Simulation summary

Crystal, Space group, Case, Theory, Remark, Result
the reaction BBr3* → BBr2* + Br* on Mo(111), -, -, harmonic transition-state theory on RPBE//rev-vdW-DF2, a reactant or product has no intact minimum, log10 of the forward rate constant in s⁻¹ at 200 °C 12.6; log10 of the forward rate constant in s⁻¹ at 300 °C 12.6; log10 of the forward rate constant in s⁻¹ at 400 °C 12.6; log10 of the reaction probability per gas-surface collision at 300 °C 0.0
"loss of one H atom from adsorbed CH3CH2CH2CH3 to the Ni/Si-terminated NiSi(111) surface, leaving CH3CH2CH2CH2* and H*", -, -, harmonic transition-state theory on RPBE//rev-vdW-DF2, "the reactant is unbound in this method, so this means little", log10 of the forward rate constant in s⁻¹ at 200 °C -2.6; log10 of the forward rate constant in s⁻¹ at 300 °C -0.1; log10 of the forward rate constant in s⁻¹ at 400 °C 1.6
Si(001) 2×1 surface without co-adsorbates, -, "reaction PH* → P* + H* (decomposition of an adsorbed fragment; the group's H moves to a surface Si atom that is bonded to its site) bridging neighbouring atoms of two dimers in one row (Si and Si), 2.36 nm² simulation cell", r2SCAN+rVV10, "a state with two lone dangling bonds may have a lower, spin-polarized form; other bonds change too; the path was followed in a higher electronic state; the surface rearranged as it relaxed", ZPE(final state) − ZPE(initial state) 0.02 eV
F on O's site in amorphous InGaZnO4, -, "at an O site originally bonded to Ga at 1.92 Å, Zn at 1.94 Å, Zn at 1.99 Å, Zn at 2.06 Å", DD-PBE0, a learned potential made the glass; not checked against measurements; one site in one model, (-1/+1) transition level below the conduction band -0.39 eV
amorphous gallium zinc oxide with an atomic Ga:Zn ratio of 1:5, -, "Zn atom (bonded to 3 O; to 4 O without the defect; 2.32 Å from the defect) at an O vacancy (charge +2; the missing O was bonded to 4 Zn; nearest metals Zn at 2.1 Å, Zn at 2.3 Å, Zn at 2.3 Å, Zn at 2.4 Å and Zn at 2.9 Å)", r2SCAN, "not checked against measurements; a learned potential made the glass; without the cell's charged background, about 0.2 eV higher per unit of positive charge; with the core hole its sign may differ", "initial-state Zn 1s core-level shift (CLS) from the mean Zn binding energy in the defect-free film 1.17 eV; initial-state contribution to the Zn 1s binding energy shift, referenced to the same atom with no defect present 1.05 eV"
protonolysis reaction Al(C2H5)3(g) + HI(g) → Al(C2H5)2I(g) + C2H6(g), -, -, transition-state theory with Eckart tunneling on CCSD(T)//ωB97X-D3(BJ), "the same calculation in ωB97M-V missed its lab check on rates; overstated, as the saddle lies below the reactants; its basis overbinds saddles with such heavy atoms, so the barrier is probably too low", log10 of the high-pressure-limit rate constant (cm³ molecule⁻¹ s⁻¹) at 100 °C -13.3; log10 of the high-pressure-limit rate constant (cm³ molecule⁻¹ s⁻¹) at 200 °C -13.3; log10 of the high-pressure-limit rate constant (cm³ molecule⁻¹ s⁻¹) at 300 °C -13.3; log10 of the high-pressure-limit rate constant (cm³ molecule⁻¹ s⁻¹) at 400 °C -13.3
one Cu interstitial in organosilicate glass (SiCOH) with one CH3 per Si, -, "εF = Eg/2, referenced to the VBM", r2SCAN+rVV10 on r2SCAN geometries, not checked against measurements; the glass is a bond-switching model, lowest-energy charge state 1 e
Si-H bond cleavage in Si(GeH3)(SiH3)(OH)-H (SiGe cluster model) by aqueous HF2⁻, -, "extra explicit waters: 3, etchant: 1 M, mechanism: associative", ωB97M-V/C-PCM//B3LYP-D4, this method missed its lab check, maximum Gibbs energy rise from the reactants or any minimum to a later transition state at 25 °C 49.7 kJ/mol; common logarithm of the transition-state theory (TST) rate per bond per second in 1 molar etchant at 25 °C 4.1
ZrO2 (polar orthorhombic Pca2₁) doped with Zn on 3.12% of the cation sublattice and charge-balanced by vacancies on 1.56% of O sites, -, "zero stress, one Zr31ZnO63 special quasirandom structure (SQS)", PBEsol, not checked against measurements, orientationally averaged ε∞ 5.46
gaseous SbI3, -, name: antimony triiodide, ωB97X-D3(BJ), -, harmonic frequency 1 of 6 (lowest to highest) 58 cm-1; harmonic frequency 2 of 6 (lowest to highest) 60 cm-1; harmonic frequency 3 of 6 (lowest to highest) 81 cm-1; harmonic frequency 4 of 6 (lowest to highest) 223 cm-1; harmonic frequency 5 of 6 (lowest to highest) 224 cm-1; harmonic frequency 6 of 6 (lowest to highest) 224 cm-1
gaseous bis(1-dimethylamino-2-methyl-2-propoxo)nickel (Ni(dmamp)2), -, "Ni atom (bonded to 2 O and 2 N), single molecule in vacuum", r2SCAN on r2SCAN+rVV10 geometries, -, atoms-in-molecules (AIM) charge on Ni in the ground state 0.88 e; Bader charge of Ni with the core hole (hole charge included) 1.00 e
"TiSi2 (Strukturbericht C54), (131) twin boundary, As on Si site", -, "substitutional on the Si sublattice, 1.1 Å from the grain-boundary plane, coverage 1 atom per 0.73 nm², cell with a shortest and c longest", r2SCAN, not checked against measurements, segregation energy from substitutional solution in the TiSi2 bulk (negative when the solute is bound) 0.05 eV
HfO2 (hafnia), P2_1/c, "baddeleyite-type, a < b < c setting, β = 100°, fully relaxed uniaxial tension in the [010] direction", HSE06 on r2SCAN geometries, on a coarse k-mesh that may miss the band edges, energy gap Eg at the strain of maximum r2SCAN stress 5.16 eV
amorphous In-Ga oxide (In:Ga = 1:5), -, "Ga atom (bonded to 6 O; 2.38 Å from the defect) at interstitial H (charge -1; as a hydroxyl; nearest metals Ga at 2.3 Å, Ga at 2.4 Å, In at 2.6 Å, Ga at 2.8 Å and Ga at 3.0 Å)", r2SCAN, "not checked against measurements; a learned potential made the glass; metals trap two of the electrons, and in HSE06 such forms are almost never as stable as charge +1; without the cell's charged background, about 0.2 eV higher per unit of positive charge; with the core hole its sign may differ", "initial-state Ga 1s core-level shift (CLS) from the mean Ga binding energy in the defect-free film -0.47 eV; initial-state contribution to the Ga 1s binding energy shift, referenced to the same atom with no defect present -0.08 eV"
gaseous RuCl(CO)4, -, name: tetracarbonylchlororuthenium, binary-encounter-Bethe (BEB) theory on Hartree-Fock orbitals with an ωB97M-V threshold, not checked against measurements; Hartree-Fock's electronic state may differ from DFT's, "kiz (Maxwellian, Te = 2 eV) 4.1e-16 m³/s; kiz (Maxwellian, Te = 3 eV) 3e-15 m³/s; kiz (Maxwellian, Te = 5 eV) 1.9e-14 m³/s; kiz (Maxwellian, Te = 10 eV) 1e-13 m³/s"
CH3Cl adsorbed on TiN(100) exposing both N and Ti atoms, -, -, rev-vdW-DF2, this method missed its lab check, "ΔE_ads (negative for stable adsorption) -0.46 eV; E_form (ref. CH4(g), HCl(g), H2(g)) 0.38 eV"
Lu2Zn17, R-3m, at the r2SCAN equilibrium geometry, PBEsol, -, ⟨vF⟩ 7.49 ×10⁵ m/s
gas-phase reaction [Zn(tBu)2]2 → 2 Zn(tBu)2, -, -, ωB97M-V//PBE0-D3(BJ), not checked against measurements; the dimer is a loose pair, dissociation enthalpy at 298 K 37.5 kJ/mol; Gibbs free energy of reaction at 298 K and 1 bar -24 kJ/mol; Gibbs free energy of reaction at 500 K and 1 bar -68 kJ/mol; Gibbs free energy of reaction at 700 K and 1 bar -113 kJ/mol
clean GaN(000-1)-(2×2) surface with Ga adatoms, -, "reaction AlCl3(g) → AlCl2* + Cl* (dissociative adsorption; AlCl2 goes to the N rest atom and Cl to the Ga adatom) at an adatom and the nearest rest atom (bare Ga and bare N), 1.05 nm² simulation cell", rev-vdW-DF2//r2SCAN+rVV10, r2SCAN+rVV10 missed its lab check on barriers, barrier height referenced to the adsorbed state 0.60 eV; saddle-point energy relative to the separated reactants -3.39 eV; reverse barrier 0.92 eV
vacancy of Se beside a vacancy of Se across the layer in free-standing monolayer SnSe (puckered), -, -, r2SCAN+rVV10 + spin-orbit coupling, one charge is never the lowest in HSE06 (negative U); such values missed their lab check, (0/+1) donor level above the valence band 0.20 eV; (0/+1) donor level below the conduction band 1.10 eV; ε(+1/0) vs. vacuum -4.44 eV
Ti2N (dititanium nitride), P4_2/mnm, "F interstitial defect, F2 partial pressure of 1 bar, provided no compound precipitates", RPBE on rescaled r2SCAN geometries, "not checked against measurements; beyond the dilute limit, so only a formal value", log10 of the equilibrium concentration of dissolved F in atoms per host atom at 100 °C 23.1; log10 of the equilibrium concentration of dissolved F in atoms per host atom at 400 °C 11.0; log10 of the equilibrium concentration of dissolved F in atoms per host atom at 800 °C 5.4
(2×2)-O_hcp/Ru(0001) at θ_O = 0.25, -, "Si atom (bonded to 3 H and N; Si-N 1.74 Å; one of 2 alike) of intact adsorbed trisilylamine, adsorbed at a surface density of 0.99 × 10¹⁴ per cm²", PBEsol ΔSCF on r2SCAN+rVV10 geometries, "not checked against measurements; at best metastable, as a reacted form is lower", ΔBE(Si 2p3/2) vs. Si bonded to 3 H and N in SiH3(NSi2H6)(g) (adsorbate-free surface work function added) -0.81 eV
shorted metal-ferroelectric-metal structure of Pca2_1 Hf0.5Zr0.5O2(001) with Mo(110) as top and bottom electrodes, -, "8 cation planes thick, ordered alloy, bcc Mo strained to fit the film, abrupt single-domain model, polarization counted from cubic fluorite, with 1/2 O removed for each outermost cation at its top interface, polarized toward the top interface, planes counted from the interface that the polarization points away from", r2SCAN+rVV10, not checked against measurements, layer-averaged cation Bader charge (cation layer 1) 2.44 e; layer-averaged cation Bader charge (cation layer 2) 2.67 e; layer-averaged cation Bader charge (cation layer 3) 2.67 e; layer-averaged cation Bader charge (cation layer 4) 2.67 e; layer-averaged cation Bader charge (cation layer 5) 2.67 e; layer-averaged cation Bader charge (cation layer 6) 2.67 e
Ta in place of Hf paired with N in place of O at the 180° domain wall on (010) in polar orthorhombic (Pca21) Hf0.5Zr0.5O2, -, "with tetragonal displacements inverted across the wall and no slip of the polar layers, giving local Pbca order, alternating cation planes normal to c, defect associate of charge 0 occupying (0, 0, 0) and (0.25, -0.25, -0.25) in reduced coordinates of the nonpolar parent, 3-fold oxygen site, 53 Å² of wall per associate, wall motion taking oxygen across the cation plane", HSE06 on r2SCAN+rVV10 geometries, not checked against measurements, "ΔE‡ of the domain-wall step through the defect, easier direction 0.872 eV; ΔE‡ of the domain-wall step through the defect, harder direction 1.191 eV; overall energy barrier for the domain wall to pass the defect, easier direction 0.872 eV; ΔE_barrier for the DW to pass the defect, overall, harder direction 1.230 eV; pristine-wall migration barrier for the same area of wall 0.849 eV"